Simulation summary

At the DFT-LDA level, the (110) surface of Au5Ag4Al (P4/mmm) (6.2 Å film) (remark: doubtful: it includes the strain energy of another functional's geometry) shows a surface energy of 1.52 J/m².
At the hybrid DFT (HSE06) level, a neutral V<sub>S</sub> center (site 5 of 10) in K1 S5 Ta1 (P2<sub>1</sub>/c, No. 14) (56-atom supercell, elemental reference states) (remark: doubtful: it includes the strain energy of another functional's geometry) shows a formation energy of 0.47 eV.
According to r²SCAN+SOC, Np2Pt2In (P4/mbm) (remark: not the ground state) has a magnetic moment of 1.42 μB per atom.
At the r²SCAN+SOC level, a neutral V<sub>La</sub> center (site 2 of 2) in La1 Si1 Zn1 (P6<sub>3</sub>/mmc, No. 194) (36-atom supercell, elemental reference states) (remark: doubtful: it includes the strain energy of another functional's geometry) shows a formation energy of 4.22 eV.
According to DFT (r2SCAN), a neutral Cu<sub>S</sub> center in Ba1 Cu1 La1 S2 Se1 (Cmcm, No. 63) (36 atoms/cell) has a largest shift of a host atom of 0.180 Å.
According to DFT (PBEsol), a S1 Zr2(11-20) slab (P-3m1, No. 164) (slab thickness = 3.5 Å) has a density of states within about 0.2 eV of the Fermi level of 1.755 states/eV per atom.
At the revTPSS level, Br2 H2 O1 S1 Zr2 (Pm, No. 6) (remark: doubtful: it includes the strain energy of another functional's geometry) shows an energy of mixing from ZrSHBr and ZrOHBr in the R3m structure of 1.461 meV/atom.
According to DFT (PBEsol), Cu1 In3 La1 (I4mm, No. 107) (remark: without LO-TO splitting) has a highest zone-center phonon of 222 cm⁻¹.
According to HISS+SOC, Al1 Ga1 Se3 (Cmc2<sub>1</sub>, No. 36) has a computed band gap of 2.97 eV.
At the SevenNet-0 (machine-learned potential) level, Al1 Fe3 In1 Si3 (P-1, No. 2) shows a volume of 13.1 Å³ per atom.
According to DFT (PBEsol), an O<sub>N</sub> center (site 1 of 3) in N3 Nb2 Zr1 (P-6m2, No. 187) (substitution level 1/24) has a substitution energy of -1.10 eV.
According to DFT (r2SCAN), Ag5 Au3 Ca2 In4 Mg2 (Cm, No. 8) has a density of states within about 0.4 eV of the Fermi level of 0.322 states/eV per atom and an energy of mixing from CaMgAu4In2 and CaMgAg4In2 in the R-3m structure of -5.715 meV/atom.
According to DFT (r2SCAN), the (110) surface of SrPdTe (I41md) (14.1 Å film) has a computed smallest direct gap of 0.642 eV.
According to DFT (r2SCAN), As1 Cu5 Sn1 (P4/mmm, No. 123) has a density of states within about 0.4 eV of the Fermi level of 0.261 states/eV per atom.
According to hybrid DFT (HSE06), a neutral V<sub>As</sub> center in As1 O1 Y1 Zn1 (R-3m, No. 166) (32 atoms/cell) (remark: doubtful) has a net spin moment of the cell of 0.500 μB and a largest spin moment on one atom of 0.049 μB.
According to DFT (PBEsol), Au1 Sb1 Ta6 (P-4m2, No. 115) has a density of states within about 0.4 eV of the Fermi level of 0.926 states/eV per atom.
At the DFT (PBEsol) level, the (10-10) surface of GdNiAl (P-62m) (5.9 Å film) shows a work function of 2.89 eV.
According to SevenNet-l3i5 (machine-learned potential), Se3 Te1 Zn4 (I-42m, No. 121) has a shear modulus (Hill average) of 19.41 GPa, a Young's modulus (Hill average) of 51.92 GPa, an elastic constant C11 of 68.72 GPa, an elastic constant C12 of 45.93 GPa, an elastic constant C13 of 45.76 GPa and an elastic constant C33 of 67.35 GPa.
According to DFT (PBEsol), As2 In1 Rb1 Zn1 (C2/m, No. 12) has a hole mass (harmonic mean over directions) of 0.581 m_e.
At the DFT (PBEsol) level, the (101) surface of La9Ga4 (I4/m) (14.0 Å film) shows a density of states within about 0.2 eV of the Fermi level of 1.227 states/eV per atom.
At the DFT-LDA level, Ir substituting for Ge in GeS2 (I-42d) (1 in 10) shows a net spin moment of the cell of 0.997 μB and a largest spin moment on one atom of 0.387 μB.
According to MACE-MPA-0 (machine-learned potential), a Pb<sub>Sn</sub> center (site 2 of 2) in Ba4 O10 Sn3 (I4/mmm, No. 139) (substitution level 1/6) has a substitution energy of 2.60 eV.
According to DFT (r2SCAN), Bi1 Ge2 O10 Sb3 (P1, No. 1) has a density of 6.268 g/cm³, a mean distance to the nearest neighbour of 1.887 Å, a lattice constant a of 5.210 Å, a lattice constant b of 5.492 Å, a lattice constant c of 8.557 Å and a mean distance from Bi to its 6 nearest neighbours of 2.385 Å.
At the hybrid DFT (HSE06) level, a Mo<sub>W</sub> center in Cr4 Sc1 W1 (F-43m, No. 216) (doped with 12.5% molybdenum) shows a density of states within about 0.4 eV of the Fermi level of 0.406 states/eV per atom.
According to PET-MAD-S 1.6 (machine-learned potential), an Al3 As4 Ga2 Sb1(0 1 0) slab (Imm2, No. 44) (slab thickness = 4.1 Å) has a surface energy of 0.61 J/m².
According to DFT (PBEsol), Cd1 Cs1 Pr1 Te3 (Cmcm, No. 63) has a computed band gap of 0.00 eV.
According to vdW-DF, a B<sub>C</sub> center (next to 6 Ta) in C5 Mo1 Ta2 Zr2 (Cm, No. 8) (substitution level 1/15) has a density of states within about 0.4 eV of the Fermi level of 0.315 states/eV per atom.
According to hybrid DFT (HSE06), a neutral Mo-on-W antisite in WMo2S5Te (P3m1) (63-atom cell) has a computed widest gap near the Fermi level of 0.337 eV and a computed gap between filled and empty levels of 0.337 eV.
At the DFT (r2SCAN) level, a neutral Vac<sub>N</sub> center in N1 Ti1 V2 (P4/nmm, No. 129) (32-atom supercell, elemental reference states) shows a formation energy of 3.96 eV.
According to DFT (PBEsol), a Pt1 Ta1(1 0 1) slab (P4/mmm, No. 123) (slab thickness = 18.4 Å) has a work function of 4.94 eV.
According to hybrid DFT (HSE06), a neutral V<sub>B</sub> center in dolomite-type CaB<sub>2</sub>SnO<sub>6</sub> (40 atoms/cell) (remark: doubtful) has a computed widest gap near the Fermi level of 2.435 eV.
At the DFT (r2SCAN) level, B1 Cr1 W1 (Pnma, No. 62) shows a density of states within about 0.4 eV of the Fermi level of 0.613 states/eV per atom.